Simulation summary

Ir(MeCp)(cod) adsorbed on Ir(211) precovered with 1.1 (MeCp) per nm² (1.82 nm² cell, cod: 1,5-cyclooctadiene) was studied in optB88-vdW//rev-vdW-DF2 (remark: the same calculation in rev-vdW-DF2 missed its lab check on clean surfaces; an adsorbate's ring lies on the surface, and has nearly left its metal), where its adsorption energy (negative if bound) equals -3.70 eV. MoCl5 adsorbed on Mo(321) precovered with 5.4 Al per nm² (1.11 nm² cell) was studied in r²SCAN+rVV10//rev-vdW-DF2 (remark: the same calculation in rev-vdW-DF2 missed its lab check on clean surfaces; it may split as it lands), where its adsorption energy (negative if bound) equals -5.14 eV. Within rev-vdW-DF2//r²SCAN+rVV10, acetic acid adsorbed on Ge(111), with one H on each top Ge atom (molecular adsorption, coverage 0.80 nm⁻²) (remark: not checked against measurements) is found to have an adsorption energy (negative if bound) of -0.21 eV. Within optB88-vdW//rev-vdW-DF2, cyclo[CH(CH3)CH2CH2CH2CH2] on the Al-terminated (110) surface of D0₂₃ ZrAl3 (remark: the same calculation in rev-vdW-DF2 missed its lab check) is found to have an adsorption energy (negative if bound) of -0.58 eV and a formation energy (against CH4(g) and H2(g)) of 3.44 eV. Within rev-vdW-DF2, Rh(EtCp)(cod) adsorbed on Rh(111) precovered with 5.7 NH per nm² (1.57 nm² cell, cod: 1,5-cyclooctadiene) (remark: this method missed its lab check on clean surfaces) is found to have an adsorption energy (negative if bound) of -1.00 eV. Within HSE06-D3//r²SCAN+rVV10, adsorption of Si2Cl6 on fluorinated anatase TiO2(101) bearing 5.2 terminal and 5.2 bridging F per nm² (molecular adsorption, coverage 0.86 nm⁻²) (remark: not checked against measurements) is found to have an adsorption energy (negative if bound) of -0.69 eV. CO on amorphous Si3N4 (4.3 F and 4.3 NH per nm²) (molecular adsorption, coverage 0.86 nm⁻²) was studied in RPBE-D3//r²SCAN+rVV10 (remark: not checked against measurements; one small patch, and a learned potential made the glass; the surface is metastable, as it has a lower form; at best metastable, as a reacted form is lower in r2SCAN+rVV10), where its adsorption energy (negative if bound) equals -0.25 eV. Within rev-vdW-DF2//r²SCAN+rVV10, BCl3 adsorption on clean P4_2/mnm GeO2(110) (molecular adsorption, coverage 0.93 nm⁻²) (remark: not checked against measurements; depends on the slab's thickness; at best metastable, as a reacted form is lower in r2SCAN+rVV10) is found to have an adsorption energy (negative if bound) of -0.58 eV.